Compound  Space group  Case  Method  Typical Zr–Zr nearest-neighbor distance [Å]  Typical separation of Zr from its nearest Al neighbour [Å]  Typical Al–Al nearest-neighbor distance [Å]
Al3Zr  I4/mmm  randomly placed Al atoms on Zr sites, D023 structure, 2.9 per 100 lattice sites, or 12% of the Zr sites  PBEsol  3.97  2.82  2.80